compound	symmetry	system	functional	remark	result
AgBiP2Se6	R-3	H_i	r2SCAN+rVV10 with HSE06 band edges	-	(+/−) level relative to the valence band maximum 0.89 eV; (+/−) level's depth below the conduction band minimum 1.15 eV
Li5La5Si4N12	P-4b2	Cr_Li, site 2c at 0 0.5 0	r2SCAN with HSE06 band edges	-	(2+/+) level relative to the valence band maximum 1.77 eV; (2+/+) level's depth below the conduction band minimum 1.77 eV; (+/0) level relative to the valence band maximum 2.40 eV; (+/0) level's depth below the conduction band minimum 1.13 eV
Cu2CdGeSe4	Pmn21	Cd vacancy	r2SCAN with HSE06 band edges	further charges may be stable	(−/2−) level relative to the valence band maximum 0.20 eV; (−/2−) level's depth below the conduction band minimum 0.74 eV
molybdenite (molybdenum disulphide)	P63/mmc	Au_i	DD-RSH-CAM	-	(+/0) level relative to the valence band maximum 1.25 eV; (+/0) level's depth below the conduction band minimum 0.22 eV; (0/−) level relative to the valence band maximum 1.30 eV; (0/−) level's depth below the conduction band minimum 0.17 eV
Mg2CdTe3	Cc	H_i	r2SCAN+rVV10 with HSE06 band edges	-	(+/−) level relative to the valence band maximum 1.25 eV; (+/−) level's depth below the conduction band minimum 1.46 eV
chalcopyrite silver aluminium telluride	-	Vac_Te	r2SCAN+rVV10 with HSE06 band edges	-	(2+/0) level relative to the valence band maximum 0.27 eV; (2+/0) level's depth below the conduction band minimum 1.85 eV; (0/−) level relative to the valence band maximum 1.08 eV; (0/−) level's depth below the conduction band minimum 1.03 eV; (−/2−) level relative to the valence band maximum 1.58 eV; (−/2−) level's depth below the conduction band minimum 0.54 eV
Ba2OTe	P4/nmm	Vac_O	HSE06	further charges may be stable	(2+/+) level relative to the valence band maximum 1.64 eV; (2+/+) level's depth below the conduction band minimum 0.97 eV
alpha-NaFeO2-type SrHfN2	R-3m	Nb_Hf	HSE06	-	(+/0) level relative to the valence band maximum 1.19 eV; (+/0) level's depth below the conduction band minimum 0.00 eV
NaInSnS4	I-4	Vac_S	HSE06	further charges may be stable	(2+/0) level relative to the valence band maximum 1.22 eV; (2+/0) level's depth below the conduction band minimum 1.96 eV; (0/2−) level relative to the valence band maximum 3.00 eV; (0/2−) level's depth below the conduction band minimum 0.17 eV
Cu2CdSnSe2S2	C2	Mg_Cu	HSE06	-	(+/0) level relative to the valence band maximum 0.86 eV; (+/0) level's depth below the conduction band minimum 0.00 eV
diamond-cubic Ge	Fd-3m	B on Ge's site next to N on Ge's site	HSE06	-	(0/−) level relative to the valence band maximum 0.59 eV; (0/−) level's depth below the conduction band minimum 0.16 eV; (−/3−) level relative to the valence band maximum 0.68 eV; (−/3−) level's depth below the conduction band minimum 0.07 eV; (3−/4−) level relative to the valence band maximum 0.72 eV; (3−/4−) level's depth below the conduction band minimum 0.03 eV
Ca2Pt3O8	R-3m	F_O, site 18h at 0.15 0.85 0.24	HSE06	-	(+/0) level relative to the valence band maximum 1.40 eV; (+/0) level's depth below the conduction band minimum 1.51 eV; (0/−) level relative to the valence band maximum 2.16 eV; (0/−) level's depth below the conduction band minimum 0.75 eV
Y4Hf3O12	P-1	Mg on Y's site, site 2i at 0.11 0.13 0.4	DD-RSH-CAM	-	(+/0) level relative to the valence band maximum 1.95 eV; (+/0) level's depth below the conduction band minimum 5.42 eV; (0/−) level relative to the valence band maximum 2.21 eV; (0/−) level's depth below the conduction band minimum 5.16 eV
luzonite Ga3AlAs4	-	Si_Ga	DD-RSH-CAM	-	(+/0) level relative to the valence band maximum 1.84 eV; (+/0) level's depth below the conduction band minimum 0.00 eV
BaPdTe	I41md	H_i	HSE06	-	(0/−) level relative to the valence band maximum 0.02 eV; (0/−) level's depth below the conduction band minimum 1.06 eV
CdZn4Se5	I-4m2	N on Se's site, site 4f at 0 0.5 0.65	r2SCAN with HSE06 band edges	-	(0/−) level relative to the valence band maximum 0.08 eV; (0/−) level's depth below the conduction band minimum 2.03 eV
monoclinic HfO2	P21/c	F on O's site next to N on O's site	PBE0	at or just beyond a band edge in HSE06	(−/2−) level relative to the valence band maximum 6.21 eV; (−/2−) level's depth below the conduction band minimum 0.24 eV
antifluorite Mg2Ge	Fm-3m	Al on Mg's site	HSE06	-	(+/0) level relative to the valence band maximum 0.51 eV; (+/0) level's depth below the conduction band minimum 0.00 eV
V2WO8	Cm	Va_O, site 2a at 0.0 0 0.62	HSE06	further charges may be stable	(2+/+) level relative to the valence band maximum 1.95 eV; (2+/+) level's depth below the conduction band minimum 0.72 eV
ScGa7N8	Cm	Si_Ga, site 4b at 0.25 0.25 0.5	DD-RSH-CAM	-	(+/0) level relative to the valence band maximum 3.74 eV; (+/0) level's depth below the conduction band minimum 0.03 eV
NaVO2F2	P21	O_F, site 2a at 0.12 1.0 0.89	r2SCAN with HSE06 band edges	-	(3+/2+) level relative to the valence band maximum 0.39 eV; (3+/2+) level's depth below the conduction band minimum 3.47 eV; (2+/+) level relative to the valence band maximum 0.87 eV; (2+/+) level's depth below the conduction band minimum 2.99 eV; (+/−) level relative to the valence band maximum 2.00 eV; (+/−) level's depth below the conduction band minimum 1.86 eV
AuOF	R-3	S_F	HSE06	-	(+/0) level relative to the valence band maximum 1.18 eV; (+/0) level's depth below the conduction band minimum 2.04 eV
InGaZnO4	P2/m	N on O's site next to interstitial F, an ordered alloy	HSE06	N_O–F_i(+1) can rearrange into a lower defect; the host may rearrange around N_O–F_i(+1); N_O–F_i(0) can rearrange into a lower defect; the host may rearrange around N_O–F_i(0); N_O–F_i can rearrange into a lower defect	(+/0) level relative to the valence band maximum 1.84 eV; (+/0) level's depth below the conduction band minimum 1.14 eV
4H-silicon carbide	P63mc	Sr_C, site 2a at 0 0 0.19	DD-RSH-CAM	further charges may be stable	(4+/3+) level relative to the valence band maximum 0.69 eV; (4+/3+) level's depth below the conduction band minimum 2.67 eV; (3+/2+) level relative to the valence band maximum 1.69 eV; (3+/2+) level's depth below the conduction band minimum 1.67 eV; (2+/+) level relative to the valence band maximum 2.09 eV; (2+/+) level's depth below the conduction band minimum 1.27 eV